Compound & Symmetry & Functional & Result \\
\hline
barium indium oxide & No. 123 & r²SCAN & ε_∞ 4.52; ionic dielectric constant ε_ion 28.3; optical refractive index 2.13; double refraction 0.138; sub-bandgap reflectance 0.130; electronic polarisability 19.1 Å³ per formula unit \\
AgVP2Se6 & P1 & HSE06 & ε_∞ 7.75; optical refractive index 2.78; double refraction 0.733; sub-bandgap reflectance 0.222; electronic polarisability 38.8 Å³ per formula unit \\
RbLi2(BH4)3 & No. 180 & HSE06 & ε_∞ 2.38; optical refractive index 1.54; double refraction 0.004; sub-bandgap reflectance 0.046; electronic polarisability 13.5 Å³ per formula unit \\
Cu2AlBSe4 & No. 82 & HSE06 & ε_∞ 7.02; optical refractive index 2.65; double refraction 0.008; sub-bandgap reflectance 0.204; electronic polarisability 24.5 Å³ per formula unit \\